Computed values

r2SCAN run on Ce₂Si₂S₇ in P-1 (remark: the magnetic order is undecided) finished: magnetic moment = 0.00 μB/atom
r2SCAN+D4 run on Sb₂As₂OSe₂S₃ in P2₁ finished: formation energy = -0.39 eV/atom
r2SCAN run on LiSb(PO₄)₂ in C2/m finished: bulk modulus = 37 GPa
r2SCAN run on Hf₂Zr₂Tl₃B₃ in P3m1 finished: density = 11.05 g/cm³, cohesive energy = 5.38 eV/atom, states at Fermi level = 0.278 per eV per atom
r2SCAN+rVV10 run on Ag₂HgSnTe₂S₂ in C2 finished: volume = 28.2 Å³/atom
r2SCAN+rVV10 run on thallium metavanadate (TlVO₃) in Pbcm, (130) face finished: surface energy = 0.43 J/m2
HSE06 run on SrZn₂As₂ in P-3m1 finished: calculated band gap = 1.15 eV
r2SCAN run on Sc₃WRe₅ in Imma finished: bulk modulus = 230 GPa
r2SCAN+rVV10 run on K₃Al₁₂O₄N₁₀ in I-4m2 finished: formation energy = -1.85 eV/atom
an optimally tuned hybrid with spin-orbit coupling run on ordered SiSe₀.₅S₁.₅ in P4₂/nmc finished: calculated band gap = 3.27 eV
r2SCAN run on MnV₂Se₃ in P6₃/mmc finished: largest atomic moment = 4.37 μB, magnetisation = 0.00 T, lead of parallel spins over the best other order = -119 meV per magnetic atom
r2SCAN+rVV10 run on NaLiZnSnS₄ in I-4 finished: volume = 22.7 Å³/atom
r2SCAN run on Hf₅N₂ in C2/c finished: density = 13.26 g/cm³, energy above competing phases = 24 meV/atom, cohesive energy = 7.07 eV/atom, states at Fermi level = 0.56 per eV per atom
r2SCAN run on L12 TiCo3 in Pm-3m, interstitial H finished: binding energy of one added H atom = 0.10 eV, volume that one added H atom takes up = 1.1 Å³, change of the cell's net moment with one H atom added = -1 μB, net moment lost on adding one H atom = 1.00 μB
r2SCAN run on HfTaB₄ in Cmcm finished: volume = 9.5 Å³/atom
HSE06 run on ZnNiO₂ in R-3m finished: calculated least direct gap = 3.35 eV, density = 6.87 g/cm³, energy above competing phases = 77 meV/atom